At the ωB97X-D3(BJ) level, the transition structure for formation of Al(CH3)2Cl and SiH3Cl via gas-phase ligand exchange of AlH(CH3)2 with SiH2Cl2 (on the singlet potential energy surface) shows a magnitude of the imaginary frequency of 226 cm-1, a Al-Si distance (additional bond between the two reactants) of 2.90 Å, a Al-Si Mayer bond order (additional bond between the two reactants) of 0.18 and a total Hirshfeld charge on the first reactant's atoms of 0.04 e.

According to ωB97X-D3(BJ), the transition state of the gas-phase protolysis Si(CH3)3(N(CH3)2) + CH3OH → Si(CH3)2(N(CH3)2)(OCH3) + CH4 (on the singlet potential energy surface) has a magnitude of the imaginary frequency of 989 cm-1 and a total Hirshfeld charge on the first reactant's atoms of -0.06 e.

At the ωB97X-D3(BJ) level, the transition structure for formation of AlClF2 and SiH2ClF via gas-phase ligand exchange of AlF3 with SiH2Cl2 (on the singlet potential energy surface) shows a magnitude of the imaginary frequency of 170 cm-1 and a total Hirshfeld charge on the first reactant's atoms of -0.11 e.

At the ωB97X-D3(BJ) level, the transition state of the gas-phase reaction RuCp2 + Si(OH)(NH2)3 → Ru(OSi(NH2)3)Cp + CpH (singlet path; second reactant: a molecular model of a silanol on nitride; surface modeled: silicon nitride) (remark: another of the model's groups binds in the highest saddle, which may lie too low) shows a magnitude of the imaginary frequency of 1368 cm-1, a Ru-N distance (additional bond between the two reactants) of 2.18 Å, a Ru-N Mayer bond order (additional bond between the two reactants) of 0.41 and a total Hirshfeld charge on the first reactant's atoms of 0.00 e.

At the ωB97X-D3(BJ) level, the transition state of the gas-phase oxidative addition Ru(C2H5)Cp(CO) + H2O → RuH(C2H5)Cp(OH)(CO) (on the singlet potential energy surface) shows a magnitude of the imaginary frequency of 957 cm-1 and a total Hirshfeld charge on the first reactant's atoms of 0.19 e.

According to ωB97X-D3(BJ), the activated complex of the insertion SiBr4(g) + SiCl2(g) → SiBr3SiBrCl2(g) (on the singlet potential energy surface) has a magnitude of the imaginary frequency of 176 cm-1 and a total Hirshfeld charge on the first reactant's atoms of -0.01 e.

At the ωB97X-D3(BJ) level, the transition state of the gas-phase reaction Ru(C2H5)Cp(CO)2 + SiCl(OSiH3)3 → RuCpCl(CO)2 + Si(OSiH3)3(CH2CH3) (singlet path, step 2 of 2; second reactant: a molecular model of a chloride; surface modeled: silica) shows a magnitude of the imaginary frequency of 98 cm-1 and a total Hirshfeld charge on the first reactant's atoms of 0.51 e.

At the ωB97X-D3(BJ) level, the transition state of the gas-phase reaction Si(CH3)3(OCH3) + SiF(OH)(OSiH3)2 → Si(CH3)3(OSiF(OSiH3)2) + CH3OH (singlet path; second reactant: a molecular model of a silanol beside a fluoride; surface modeled: silica) shows a magnitude of the imaginary frequency of 213 cm-1 and a total Hirshfeld charge on the first reactant's atoms of 0.21 e.

According to ωB97X-D3(BJ), the transition state for gas-phase oxidative addition of SiH2Cl2 to RhCl(CO)2 to give Rh(SiH2Cl)Cl2(CO)2 (on the singlet potential energy surface) has a magnitude of the imaginary frequency of 69 cm-1, a Cl-Si distance (additional bond between the two reactants) of 2.87 Å, a Cl-Si Mayer bond order (additional bond between the two reactants) of 0.18 and a total Hirshfeld charge on the first reactant's atoms of 0.07 e.

At the ωB97X-D3(BJ) level, the NbF5 + HI → NbF4I + HF protolysis transition state in the gas phase (on the singlet potential energy surface) shows a magnitude of the imaginary frequency of 826 cm-1 and a total Hirshfeld charge on the first reactant's atoms of -0.06 e.

According to ωB97X-D3(BJ), the transition structure for formation of Nb(CH3)F4 and Al(CH3)2F via gas-phase ligand exchange of NbF5 with Al(CH3)3 (step 2 of the 2-step singlet mechanism) has a magnitude of the imaginary frequency of 80 cm-1 and a total Hirshfeld charge on the first reactant's atoms of -0.18 e.

At the ωB97X-D3(BJ) level, the activated complex of the insertion WF6(g) + SiH2(g) → W(SiH2F)F5(g) (on the singlet potential energy surface) shows a magnitude of the imaginary frequency of 202 cm-1 and a total Hirshfeld charge on the first reactant's atoms of 0.12 e.

At the ωB97X-D3(BJ) level, the transition state of the gas-phase abstraction Ru(acac)2(CO)2 + H → Ru(CH3C(O)CHC(CH2)O)(acac)(CO)2 + H2 (doublet path; acac: acetylacetonate) shows a magnitude of the imaginary frequency of 1488 cm-1, a total Hirshfeld charge on the first reactant's atoms of 0.01 e and a net spin population on the first reactant's atoms of 0.55.

According to ωB97X-D3(BJ), the transition state of the gas-phase reaction Hf(CH3O)3Cp + HOSiH2OSiH2OH → Hf(OSiH2OSiH2OH)(CH3O)3 + CpH (singlet path; second reactant: a molecular model of a pair of neighbouring silanols; surface modeled: silica) (remark: another of the model's groups binds in the highest saddle, which may lie too low) has a magnitude of the imaginary frequency of 1247 cm-1, a Hf-O distance (additional bond between the two reactants) of 2.39 Å, a Hf-O Mayer bond order (additional bond between the two reactants) of 0.28 and a total Hirshfeld charge on the first reactant's atoms of 0.00 e.

According to ωB97X-D3(BJ), the transition state of the gas-phase oxidative addition RhCl(CO) + N2H4 → Rh(NH2)2Cl(CO) (singlet path) (remark: spin-contaminated) has a magnitude of the imaginary frequency of 904 cm-1, a total Hirshfeld charge on the first reactant's atoms of -0.09 e and a magnitude of the net spin population on the first reactant's atoms of 0.44.

At the ωB97X-D3(BJ) level, the transition state of the gas-phase reaction CoCp(CO) + Si(NH2)4 → CoH(NHSi(NH2)3)Cp(CO) (triplet path; second reactant: a molecular model of an amino group; surface modeled: silicon nitride) shows a magnitude of the imaginary frequency of 703 cm-1, a total Hirshfeld charge on the first reactant's atoms of 0.10 e and a net spin population on the first reactant's atoms of 1.97.